Calculated properties

crystal, symmetry, system, theory, remark, result
alpha-alumina, -, "magnesium substituting for aluminum complexed with carbon substituting for aluminum, charge +2, spin 1, about C1 symmetry, nucleus: Mg with 6 O at 1.94 to 2.25 Å, part of the defect, 1.97 Å from the atom with the most spin", HSE06 hybrid DFT, the isotropic part lacks core polarization, principal value of A(²⁵Mg) with the lowest magnitude 0.91 MHz; magnesium-25 hyperfine interaction along the principal axis of second-strongest coupling 1.38 MHz; ²⁵Mg principal hyperfine coupling constant of largest magnitude 1.48 MHz
"aqueous oxidation of the Si-Si bond of SiF-Si at a corner of a ten-atom cage cut from silicon and capped with H, as on a (111) face (a cluster model of silicon) by peracetic acid with HF", -, "3 further explicit waters, etchant at 1 mol/L, its parts already together, multistep oxidation", r2SCAN-D4/SMD//B3LYP-D4, this method missed its lab check, "G_rel of the reactant complex (RC) at 25 °C, with the infinitely separated reactants set to zero 26.9 kJ/mol; Gibbs free energy of the first transition state (Si-O bond formation and 3 H transfers) relative to the separated reactants at 25 °C 61.6 kJ/mol; free energy of the adduct intermediate relative to the isolated reactants at 25 °C 56.4 kJ/mol; ΔG‡ of TS2 measured from the separated reactants at 25 °C (Si–O formation with Si–Si and O–O scission and 2 H transfers) 50.4 kJ/mol; Gibbs free energy of the product complex relative to the separated reactants at 25 °C -463.1 kJ/mol"
gas-phase reaction SiI2(OCH3)2 + HI → SiI3OCH3 + CH3OH, -, -, ωB97M-V//ωB97X-D3(BJ), -, Eckart tunneling correction factor for the highest transition state at 100 °C 1; Eckart tunneling correction factor for the highest transition state at 200 °C 1; Eckart tunneling correction factor for the highest transition state at 300 °C 1; Eckart tunneling correction factor for the highest transition state at 400 °C 1
12.5 cat.% Al-doped monoclinic (P21/c) ZrO2 with charge-compensating vacancies on 3.12% of the oxygen sites and the dopants filling consecutive cation planes perpendicular to the c axis of the polar phase, -, "stress-free, Zr28Al4O62 cell", r2SCAN+rVV10, the monoclinic phase is strongly distorted, density 5.504 g cm⁻³; effective IR-active phonon frequency 345 cm-1
amorphous ternary oxide containing gallium and zinc in a mole ratio of 5 to 1, -, "O atom (bonded to 2 Ga and 1 Zn; 2.94 Å from the defect) at interstitial H (charge -1; as H on metal; nearest metals Ga at 1.5 Å, Zn at 2.0 Å, Ga at 3.0 Å, Ga at 3.3 Å and Ga at 3.3 Å)", LAK on r2SCAN geometries, such values missed their lab check; a learned potential made the glass; usually not the lowest form at this charge; includes a lasting rearrangement of the glass, ¹⁷O C_Q 5.24 MHz
cubic CaO (calcium oxide), "Fm-3m, no. 225", "cleavage along the (211) plane, cut between atomic planes 0.98 Å apart, with Ca and O outermost on both sides", r2SCAN+rVV10 on r2SCAN geometries, not checked against measurements, "work of cleavage into two relaxed (1×1) surfaces 4.39 J m⁻²; unrelaxed cleavage energy (total for both faces) 6.62 J m⁻²; critical stress σ_c for rigid cleavage, estimated at the r²SCAN peak-stress opening 31.5 GPa"
rock salt AlN with Ga on 4.17% of the cation sites and Lu on 4.17% of the cation sites, -, "stress-free, one quasi-random Al44Ga2Lu2N48 cell", DFT-LDA, the same calculation in r2SCAN+rVV10 missed its lab check, relative energy with respect to the wurtzite phase 235.0 meV per formula unit
H-precovered InN(000-1), -, "reaction AlCl3(g) + H* → AlCl2* + HCl(g) (exchange with a surface group; the molecule's Cl atom bonds to the surface group's H atom, and the rest of the molecule stays on the surface) at a surface N atom, H on three top atoms in four, 1.30 nm² cell", transition-state theory on RPBE//r2SCAN+rVV10, not checked against measurements, log10 k_ads→TS (k in s⁻¹) at 400 °C -4.9; log10 k_ads→TS (k in s⁻¹) at 550 °C -1.4; log10 k_ads→TS (k in s⁻¹) at 700 °C 1.1
amorphous ternary oxide containing indium and gallium in a mole ratio of 2 to 1, -, "In atom (bonded to 6 O; 3.67 Å from the defect) (the lower in coupling of 2 such) at an O vacancy (charge 0; the missing O was bonded to 2 In and 1 Ga; nearest metals In at 1.6 Å, Ga at 1.7 Å, In at 2.6 Å, In at 3.3 Å and In at 3.6 Å)", r2SCAN meta-GGA, "such values missed their lab check, which had only other elements; a learned potential made the glass; the sign means little, as η is near 1", ¹¹⁵In NMR quadrupolar coupling parameter C_Q 213 MHz; EFG asymmetry parameter η 0.95
4H-silicon carbide, -, "titanium substituting for silicon complexed with a silicon antisite on the carbon site, 4H polytype, charge -1, spin 1/2, on the quasi-cubic site of C and the quasi-cubic site of Si, about Cs symmetry, nucleus: Si with 3 Si at 2.17 Å and 1 Ti at 2.35 Å, part of the defect, 2.35 Å from the atom with the most spin", DD-PBE0 on HSE06 geometries, -, site spin magnetisation (Voronoi-cell integration) 0.012 electrons
reaction chd* → cyclo[CH2CHCHCHCHCH]* + H* on Si/Ti-terminated C54-TiSi2(131) (axes a < b < c), -, "chd: 1,3-cyclohexadiene", rev-vdW-DF2, not checked against measurements, reaction energy for separately adsorbed reactants and products 0.09 eV
"aqueous Y(OH)F(H2O)-OY(OH)2(H2O) + HF2⁻ reaction (Y–O cleavage, Y2O3 cluster model)", -, "3 further explicit waters, etchant at 1 mol/L, a path on which the metal first binds the new group", ωB97M-V/SMD//B3LYP-D4, "this method missed its lab check; the metal has fewer neighbors than in many solids, so may react far more easily than its film; the metal may hold too few waters; ωB97M-V's barriers on metals are below measured ones; forms with a further bridge, which can be much lower, were left out", log10(k_Eyring/s⁻¹) per bond at 25 °C with 1 mol/L etchant 4.3
gallium antimonide-I, -, "missing antimony atom complexed with beryllium substituting for gallium, in its lowest form at each charge", r2SCAN meta-GGA, not checked against measurements, "relaxation volume ΔV_rel of the +2 charge state, Fermi energy at the valence band edge 16.3 Å^3; relaxation volume (charge state +2, electron reservoir at the CBM) 61.5 Å^3; gradient of formation energy against tensile biaxial strain, (001) plane, charge +2, p-type limit (E_F at VBM) -63 meV/%; strain sensitivity of the defect formation energy under [110] uniaxial tensile stress, signed minimum over orientations (q = +2, Fermi level at VBM) -34 meV/%; formation energy change per unit tensile strain under [110] uniaxial stress, highest value over orientations, q = +2, E_F at the valence band maximum -27 meV/%"
amorphous In-Ga-Zn oxide (In:Ga:Zn = 1:3:6), -, "Zn atom (bonded to 4 O at 1.89 to 2.06 Å), defect-free, quenched sample 5", HSE06 on r2SCAN geometries, such values missed their lab check; a learned potential made the glass, C_Q(⁶⁷Zn) 25.6 MHz
α-cristobalite SiO2(101) surface with 4.9 single silanol groups per nm², -, "band of the rock of CH3 bonded to O (6 modes per cell) at the reacting site after the step Hf-O-H* + Ti(OMe)4 → Hf-O-Ti(OMe)3* + MeOH (earlier: HfCl4 binds at O-H and loses Cl as HCl, then H2O replaces the grafted group's Cl with OH, releasing HCl (three times)), 1.6 nm² cell", r2SCAN+rVV10, such values missed their lab check in r2SCAN+rVV10; the product may have lower forms, intensity-weighted average harmonic wavenumber 1167 cm-1; harmonic band position after H → D exchange 903 cm-1
surface obtained from bare rutile GeO2(110) by removing 1.9 O per nm² and incorporating 2 Br for every O lost, -, 1.07 nm² cell, r2SCAN+rVV10, sensitive to the slab's thickness, VBM of the upper half of the slab vs. vacuum -7.33 eV; E_LUMO − E_vac for the upper half of the slab -5.13 eV
SiCl3CH3(ads) on Ti5Si3(0001) with Si/Ti termination, -, -, rev-vdW-DF2, the program warned about an electronic state, "ΔE_ZPE,ads 0.02 eV; total net Bader charge summed over the adsorbate atoms -0.12 e; ΔΦ upon adsorption (1 adsorbate per 1.44 nm²) -1.11 eV; highest harmonic wavenumber of the adsorbate 3041 cm-1"
hafnon (hafnium silicate), -, "manganese substituting for hafnium, charge -1, spin 2, about C2v symmetry, nucleus: Si with 4 O at 1.63 to 1.64 Å, 3.62 Å from the atom with the most spin, mean of 2 alike", r2SCAN on HSE06 geometries, the isotropic part lacks core polarization, isotropic HFCC of ²⁹Si -2.72 MHz; anisotropic ²⁹Si hyperfine constant b (A∥ = a + 2b) -0.44 MHz
pristine (100) facet of Cu, -, "ordered monolayer of the carboxylic acid C7H5F9O2 (R-COOH → RCOO* + ½ H2, R = 1H,1H,2H,2H-perfluorohexyl), 2.25 molecules per nm², 1 per cell", rev-vdW-DF2, this kind of calculation missed its lab check; such changes were mostly too negative, change in work function after coating (Δφ) 0.00 eV
cubic ordered AlSb0.75As0.25, "P-43m, no. 215", "lead substituting for aluminum, an ordered alloy", r2SCAN+rVV10 with HSE06 band edges, a charge may not be stable; this method missed its lab check, lower limit of the stable charge states -1 e
HCOOH* → HCOO* + H* on EtCp-precovered Rh(211) (1.7 EtCp/nm²), -, 1.78 nm² cell, harmonic transition-state theory on RPBE//rev-vdW-DF2, -, "log10(k_f/s⁻¹) at 200 °C 11.1; log10(k_f/s⁻¹) at 300 °C 11.5; log10(k_f/s⁻¹) at 400 °C 11.7; log10 of the site-normalized backward rate constant in s⁻¹ at unit coverages, 300 °C 3.1"
"a 3-atom Nb cluster on bare Si(100), with buckled dimers (p(2×2))", -, "lowest form found, unreacted with the surface", r2SCAN+rVV10, this method missed its lab check; may include a change of the surface itself; an atom lies within the surface; the intact adatom is only metastable; a much lower form may have been missed; rests on an intact structure that is metastable against reacting with the surface; the flat form isn't level, "average adatom–adatom binding energy per atom of the cluster, isolated-adatom reference (positive = attractive) 0.19 eV; ΔE for detaching one adatom to infinite separation on the surface 0.52 eV"
monolayer h-BN, -, "reaction H2O → OH* + H* (dissociative adsorption), 1.35 nm² cell", HSE06-D3(BJ)//r2SCAN+rVV10, not checked against measurements, energy change on reactant adsorption (adsorbed minus separated) -0.13 eV; relative energy of the product (non-interacting reactants taken as zero) 1.15 eV
post-reaction adduct of the vapor-phase silylation Zr(N(CH3)2)4 + Si2H6 → Zr(N(CH3)2)3(SiH3) + SiH3N(CH3)2, -, singlet, ωB97M-V//ωB97X-D3(BJ), not checked against measurements, "H(298 K) − ΣH(free reactants, 298 K) -13.8 kJ/mol"
tetragonal NbAs (niobium arsenide), "I4_1md, no. 109", "free-standing (001) nanofilm (thickness 2.95 nm), 20 atomic layers, unlike faces with the top one Nb-terminated, with 8.3 O atoms/nm² adsorbed in an ordered layer on the top face, 300 K, current along the less conductive in-plane <100> axis", PBEsol + non-self-consistent spin-orbit coupling on rescaled r2SCAN geometries, not checked against measurements, ballistic conductance per unit width at E − E_F = -0.2 eV 10.3 G₀/nm; ballistic conductance per unit width at E − E_F = -0.1 eV 8.03 G₀/nm; ballistic conductance per unit width at E − E_F = +0.1 eV 6.55 G₀/nm; ballistic conductance per unit width at E − E_F = +0.2 eV 9.25 G₀/nm
NO group replacing one S atom in a suspended 1T-HfS2 monolayer, -, -, r2SCAN+rVV10, not checked against measurements, "formation energy when neutral (from N2 gas, O2 gas and α-S) -0.87 eV"
gas-phase protolysis NbCp(CO)4 + HCOOH → Nb(HCOO)(CO)4 + CpH, -, -, transition-state theory with Eckart tunneling on PW6B95-D3(BJ)//ωB97X-D3(BJ), the same calculation in ωB97M-V missed its lab check on rates, base-10 logarithm of the limiting high-pressure rate constant k_∞ in cm³ molecule⁻¹ s⁻¹ at 100 °C -36.1; base-10 logarithm of the limiting high-pressure rate constant k_∞ in cm³ molecule⁻¹ s⁻¹ at 200 °C -31.7; base-10 logarithm of the limiting high-pressure rate constant k_∞ in cm³ molecule⁻¹ s⁻¹ at 300 °C -28.8; base-10 logarithm of the limiting high-pressure rate constant k_∞ in cm³ molecule⁻¹ s⁻¹ at 400 °C -26.7
freestanding (110)-oriented monoclinic Hf0.5Zr0.5O2 (P21/c) thin film with a thickness of 8 cation layers, -, "Hf and Zr in alternate planes, with 3 NH3 taken up on each face per 38 Å² cell", one-shot HSE06 on r2SCAN+rVV10 orbitals and geometries, not checked against measurements; some molecules are loosely bound and turn easily; sensitive to the arrangement of H; the k-mesh can miss a band edge, "χ (from bulk CBM, face with higher E_vac) 0.77 eV; EA (bulk band edge, lower-vacuum-level surface) 0.72 eV"
clean RuO2(110) surface with an adsorbed Pd_2 cluster, -, lowest flat-lying form, DFT (PBEsol), the slab's magnetism may be an artefact, shortest Pd-Pd bond length in the cluster 2.64 angstrom; minimum distance to surface O atoms 2.03 angstrom; cluster net charge from Bader analysis 0.53 e; net spin magnetization of the cluster by Hirshfeld partitioning 0.0 μ_B; adhesion energy relative to the free cluster frozen in its supported geometry (positive = bound) 4.34 eV
orthorhombic lead zirconate, -, silver at an interstitial site, DD-RSH-CAM, this charge state isn't settled, "shortest Ag–O bond length, q = +3 1.97 angstrom; shortest Ag–O bond length, q = +1 2.21 angstrom; shortest Ag–O bond length, q = -1 2.33 angstrom; shortest Ag–O bond length, q = -3 2.41 angstrom; shortest Ag–O bond length, q = -5 2.33 angstrom"
low-density amorphous InGaZnO4 (5.53 g/cm³), -, "O atom (bonded to 2 In and 1 Zn; 3.93 Å from the defect) at an O vacancy with one H 2.2 Å away (charge -1; as H on metal; the missing O was bonded to 2 In and 1 Ga; the metals nearest to the vacant site are In at 1.4 Å, In at 1.9 Å, Ga at 2.9 Å, Zn at 3.0 Å and Ga at 3.1 Å)", r2SCAN meta-GGA, "such values missed their lab check; a learned potential made the glass; it may ionize in a larger cell; metals trap two of the electrons, and in HSE06 such forms are almost never as stable as charge +1", ¹⁷O C_Q 4.03 MHz; EFG asymmetry parameter η 0.48
MoSi2(s) formation via MoF5(g) + 39/4 SiH2Cl2(g) → MoSi2(s) + 5/4 SiF4(g) + 13/2 SiHCl3(g) + 13/2 H2(g), -, -, rev-vdW-DF2, "this method missed its lab check, putting depositions too far uphill", "ΔE_elec of reaction -7.85 eV; free energy of reaction, ΔG_r, at 200 °C and a partial pressure of 1 bar for each gas -9.01 eV; free energy of reaction, ΔG_r, at 300 °C and a partial pressure of 1 bar for each gas -9.21 eV; free energy of reaction, ΔG_r, at 400 °C and a partial pressure of 1 bar for each gas -9.42 eV"